Ga3PAs2 (space group Imm2), on the lattice of In3PAs2; GFN1-xTB (tight binding); arithmetic mean of the Voigt and Reuss shear moduli 24.04 GPa; Hill Young's modulus E_H 55.53 GPa; Poisson's ratio ν_H in the Hill approximation 0.155; polycrystalline longitudinal sound velocity 3.874 km s⁻¹; v_t (polycrystal) 2.476 km s⁻¹; Debye temperature Θ_D from the average sound velocity 268.3 K
tetragonal Co2 O5 Sr2 (space group P4/mmm), ISPIN = 1; r2SCAN; N(E) within ~0.2 eV of E_F 1.669 states/eV per atom
L12 MnPd3 (space group Pm-3m); PBEsol; Debye temperature Θ_D from the average sound velocity 343.6 K
hexagonal Hf1 N2 W1 (space group P-6m2); LDA (VWN); N(E) within ~0.2 eV of E_F 0.179 states/eV per atom; average Fermi velocity 2.717 10⁵ m/s